VCoGe (F4̄3m, cubic) / DFT (r2SCAN) / largest coupling of a longitudinal thickness vibration 3.0 % / largest longitudinal piezoelectric strain coefficient 9.3 pC/N / largest longitudinal piezoelectric stress coefficient 1.92 C/m² / largest transverse coefficient e31,f of a clamped film 1.85 C/m² / largest longitudinal piezoelectric voltage coefficient 24.5 mV m/N / largest harvesting figure e31,f²/ε 9.3 GPa
CaFeOSe (Pnma) / a symmetry test for piezoelectricity / largest coupling of a longitudinal thickness vibration 0.0 % / largest longitudinal piezoelectric strain coefficient 0.0 pC/N / size of the longitudinal piezoelectric coefficient d along c 0.0 pC/N / largest longitudinal piezoelectric stress coefficient 0.00 C/m² / largest transverse coefficient e31,f of a clamped film 0.00 C/m² / largest longitudinal piezoelectric voltage coefficient 0.0 mV m/N
Cd₃BeSe₄ (P4̄3m, cubic) / DFT (r2SCAN) / largest coupling of a longitudinal thickness vibration 0.2 % / largest longitudinal piezoelectric strain coefficient 2.2 pC/N / largest longitudinal piezoelectric stress coefficient 0.12 C/m² / largest transverse coefficient e31,f of a clamped film 0.11 C/m² / largest longitudinal piezoelectric voltage coefficient 25.0 mV m/N / largest harvesting figure e31,f²/ε 0.1 GPa
Sr₃VO₆ (Cmc2₁, orthorhombic) / r2SCAN, with HSE06's ε∞ / largest coupling of a longitudinal thickness vibration 1.1 % / largest longitudinal piezoelectric voltage coefficient 35.2 mV m/N / largest harvesting figure e31,f²/ε 0.4 GPa / largest coupling of a shear thickness vibration 1.0 %
MgZn₄O₅ (P3m1, trigonal) / DFT (r2SCAN) / largest coupling of a longitudinal thickness vibration 10.7 % / largest longitudinal piezoelectric strain coefficient 13.2 pC/N / largest longitudinal piezoelectric stress coefficient 1.37 C/m² / largest transverse coefficient e31,f of a clamped film 1.34 C/m² / largest longitudinal piezoelectric voltage coefficient 128.7 mV m/N / largest harvesting figure e31,f²/ε 21.1 GPa
Bi₂₄O₃₃(PO₄)₂ (P222, orthorhombic) / DFT (r2SCAN) / largest coupling of a longitudinal thickness vibration 0.5 % / largest longitudinal piezoelectric strain coefficient 9.2 pC/N / largest longitudinal piezoelectric stress coefficient 0.42 C/m² / largest transverse coefficient e31,f of a clamped film 1.04 C/m² / largest longitudinal piezoelectric voltage coefficient 22.4 mV m/N / largest harvesting figure e31,f²/ε 2.2 GPa
Ca₃CdTe₄ (P4̄3m, cubic) / r2SCAN+rVV10 / largest coupling of a longitudinal thickness vibration 2.3 % / largest longitudinal piezoelectric strain coefficient 18.7 pC/N / largest longitudinal piezoelectric stress coefficient 0.24 C/m² / largest transverse coefficient e31,f of a clamped film 0.29 C/m² / largest longitudinal piezoelectric voltage coefficient 269.8 mV m/N / largest harvesting figure e31,f²/ε 1.3 GPa
MgCd₂Se₂S (Cmc2₁, orthorhombic) / DFT (r2SCAN) / largest coupling of a longitudinal thickness vibration 2.0 % / largest longitudinal piezoelectric strain coefficient 7.9 pC/N / largest longitudinal piezoelectric stress coefficient 0.37 C/m² / largest transverse coefficient e31,f of a clamped film 0.34 C/m² / largest longitudinal piezoelectric voltage coefficient 94.9 mV m/N / largest harvesting figure e31,f²/ε 1.4 GPa
CuZn2GaTe4 (I-42m) / r2SCAN+rVV10 / largest coupling of a longitudinal thickness vibration 0.1 % / largest longitudinal piezoelectric strain coefficient 1.09 pC/N / largest longitudinal piezoelectric stress coefficient 0.08 C/m² / largest transverse coefficient e31,f of a clamped film 0.07 C/m² / largest longitudinal piezoelectric voltage coefficient 10.6 mV m/N / largest harvesting figure e31,f²/ε 0.0 GPa
Cu2MnSiS4 (I-4) / r2SCAN, with HSE06's ε∞ / largest coupling of a longitudinal thickness vibration 0.3 % / largest longitudinal piezoelectric voltage coefficient 34.4 mV m/N / largest harvesting figure e31,f²/ε 0.7 GPa / largest coupling of a shear thickness vibration 1.2 %
GaP3O9 (Cc) / DFT (r2SCAN) / largest coupling of a longitudinal thickness vibration 0.7 % / largest longitudinal piezoelectric strain coefficient 1.9 pC/N / largest longitudinal piezoelectric stress coefficient 0.19 C/m² / largest transverse coefficient e31,f of a clamped film 0.13 C/m² / largest longitudinal piezoelectric voltage coefficient 36.7 mV m/N / largest harvesting figure e31,f²/ε 0.3 GPa
Mg₃HgTe₄ (P4̄3m, cubic) / r2SCAN+rVV10 / largest coupling of a longitudinal thickness vibration 0.4 % / largest longitudinal piezoelectric strain coefficient 4.2 pC/N / largest longitudinal piezoelectric stress coefficient 0.16 C/m² / largest transverse coefficient e31,f of a clamped film 0.14 C/m² / largest longitudinal piezoelectric voltage coefficient 46.8 mV m/N / largest harvesting figure e31,f²/ε 0.2 GPa
wurtz-stannite AgCd₂GaS₄ / DFT (r2SCAN) / largest coupling of a longitudinal thickness vibration 1.7 % / largest longitudinal piezoelectric strain coefficient 7.5 pC/N / largest longitudinal piezoelectric stress coefficient 0.38 C/m² / largest transverse coefficient e31,f of a clamped film 0.43 C/m² / largest longitudinal piezoelectric voltage coefficient 86.2 mV m/N / largest harvesting figure e31,f²/ε 2.2 GPa
NiMnO₂(OH) (Cmc2₁, orthorhombic) / r2SCAN, with HSE06's ε∞ / largest coupling of a longitudinal thickness vibration 0.9 % / largest longitudinal piezoelectric voltage coefficient 36.0 mV m/N / largest harvesting figure e31,f²/ε 2.0 GPa / largest coupling of a shear thickness vibration 1.2 %
ScGaO3 (P63cm) / DFT (r2SCAN) / largest coupling of a longitudinal thickness vibration 0.7 % / largest longitudinal piezoelectric strain coefficient 2.5 pC/N / largest longitudinal piezoelectric stress coefficient 0.57 C/m² / largest transverse coefficient e31,f of a clamped film 0.29 C/m² / largest longitudinal piezoelectric voltage coefficient 18.0 mV m/N / largest harvesting figure e31,f²/ε 0.7 GPa
BiTeO₄ (Cc, monoclinic) / r2SCAN+rVV10 / largest coupling of a longitudinal thickness vibration 11.1 % / largest longitudinal piezoelectric strain coefficient 29.83 pC/N / largest longitudinal piezoelectric stress coefficient 2.86 C/m² / largest transverse coefficient e31,f of a clamped film 3.53 C/m² / largest longitudinal piezoelectric voltage coefficient 75.8 mV m/N / largest harvesting figure e31,f²/ε 32.5 GPa
orthorhombic barium indium oxide / DFT (r2SCAN) / largest coupling of a longitudinal thickness vibration 0.8 % / largest longitudinal piezoelectric strain coefficient 5.1 pC/N / largest longitudinal piezoelectric stress coefficient 0.41 C/m² / largest transverse coefficient e31,f of a clamped film 0.73 C/m² / largest longitudinal piezoelectric voltage coefficient 37.5 mV m/N / largest harvesting figure e31,f²/ε 3.5 GPa
wurtzite zinc telluride (P6₃mc, hexagonal) / r2SCAN+rVV10 / largest coupling of a longitudinal thickness vibration 0.1 % / largest longitudinal piezoelectric strain coefficient 1.04 pC/N / largest longitudinal piezoelectric stress coefficient 0.10 C/m² / largest transverse coefficient e31,f of a clamped film 0.02 C/m² / largest longitudinal piezoelectric voltage coefficient 11.4 mV m/N / largest harvesting figure e31,f²/ε 0.0 GPa
Mn₃PaO₆ (P1, triclinic) / r2SCAN, with HSE06's ε∞ / largest coupling of a longitudinal thickness vibration 9.6 % / largest longitudinal piezoelectric voltage coefficient 91.1 mV m/N / largest harvesting figure e31,f²/ε 6.5 GPa / largest coupling of a shear thickness vibration 7.9 %
Mg₂HgTe₃ (Cc, monoclinic) / DFT (r2SCAN) / largest coupling of a longitudinal thickness vibration 0.2 % / largest longitudinal piezoelectric strain coefficient 2.9 pC/N / largest longitudinal piezoelectric stress coefficient 0.11 C/m² / largest transverse coefficient e31,f of a clamped film 0.10 C/m² / largest longitudinal piezoelectric voltage coefficient 30.7 mV m/N / largest harvesting figure e31,f²/ε 0.1 GPa
BaSi4O9 (P-6c2) / DFT (r2SCAN) / largest coupling of a longitudinal thickness vibration 0.0 % / largest longitudinal piezoelectric strain coefficient 0.0 pC/N / largest longitudinal piezoelectric stress coefficient 0.00 C/m² / largest transverse coefficient e31,f of a clamped film 0.01 C/m² / largest longitudinal piezoelectric voltage coefficient 0.4 mV m/N / largest harvesting figure e31,f²/ε 0.0 GPa
Na₄CoO₃ (Cc, monoclinic) / r2SCAN+U, with HSE06's ε∞ / largest coupling of a longitudinal thickness vibration 9.1 % / largest longitudinal piezoelectric voltage coefficient 145.8 mV m/N / largest harvesting figure e31,f²/ε 4.5 GPa / largest coupling of a shear thickness vibration 5.7 %
Gd2Mo3O12 (C2/c) / a symmetry test for piezoelectricity / largest coupling of a longitudinal thickness vibration 0.0 % / largest longitudinal piezoelectric strain coefficient 0.0 pC/N / size of the longitudinal piezoelectric coefficient d along c 0.0 pC/N / largest longitudinal piezoelectric stress coefficient 0.00 C/m² / largest transverse coefficient e31,f of a clamped film 0.00 C/m² / largest longitudinal piezoelectric voltage coefficient 0.0 mV m/N
Ni₅ZrO₄(BO₃)₂ (Pmc2₁, orthorhombic) / r2SCAN+U, with HSE06's ε∞ / largest coupling of a longitudinal thickness vibration 0.8 % / largest longitudinal piezoelectric voltage coefficient 20.9 mV m/N / largest harvesting figure e31,f²/ε 0.3 GPa / largest coupling of a shear thickness vibration 0.7 %